TASK run on P on Ge's site near the interface of pseudomorphic Si0.5Ge0.5 on Si(001), within Si0.5Ge0.5, 3.5 Å from interface no. 1 (remark: one site in one model; shallow levels aren't counted) finished: lowest-energy charge state over the entire Si0.5Ge0.5 bandgap = 1 e